According to MACE-MPA-0+D3(BJ) (machine-learned potential), Mg₂O₇Zn₅ [R3m] (remark: without LO-TO splitting) has a top optical phonon of 588 cm⁻¹. According to MACE-MPA-0 (machine-learned potential), CdO₆Sn₂Zn [R3] has an elastic constant C44 of 17.75 GPa, a Poisson's ratio (Hill average) of 0.374, a longitudinal speed of sound in a polycrystal of 5.129 km/s, a transverse speed of sound in a polycrystal of 2.303 km/s and an elastic Debye temperature of 331.8 K. At the PBEsol level, tetragonal O₂Zr (biaxially strained by +1% in the (110) plane) shows a lowest optical phonon at the zone centre (negative if imaginary) of 95.45 cm⁻¹, a mean electronic relative permittivity of 5.571 and a long-wavelength refractive index (mean over directions) of 2.360. Experimentally, O2Zr (tetragonal, P42/nmc) has a refractive index of 2.05 (film, visible region, approximate). Experimentally, unstrained O2Zr (tetragonal, P42/nmc) has an electronic permittivity of 4.9 (average over directions). At the optB88-vdW level, CrSeTe [P3m1] (+0.75% shear strain between [0001] and [11-20]) shows a net moment of 0.80 μB per atom. According to PBE, AlLa₃O₉Ti₂ [P3̄m1] has a calculated band gap of 0.00 eV. According to PBE, Hf₂O₈SiZr [I4̄m2] has a hole mass (harmonic mean over directions) of 2.707 m_e. At the PBE+U level, FeGeKO₄ [P31c] shows a volume of 17.2 Å³ per atom. At the PBE level, CaTi2O5 [Pmmn] (at 5 GPa) shows a volume of 12.3 Å³ per atom. According to GW (G₀W₀@PBE), InAlN2 [R-3m] has a calculated smallest direct gap of 2.982 eV. Experimentally, Al0.5In0.5N (alloy, wurtzite, P63mc) has an optical gap of 2.56 eV (film, sputtered on sapphire, degenerate n-type 10^20-10^21 cm-3, Burstein-Moss shifted). According to revPBE, CN₃Zr₄ [R3̄m] has a density of states within about 0.2 eV of the Fermi level of 0.297 states/eV per atom. At the vdW-DF-C09 level, CoIrRu [P3m1] shows a net moment of 0.00 μB per atom. According to SevenNet-0+D3(BJ) (machine-learned potential), GeO₇SiY₂ [Cm] has a lowest optical phonon at the zone centre (negative if imaginary) of 86.18 cm⁻¹.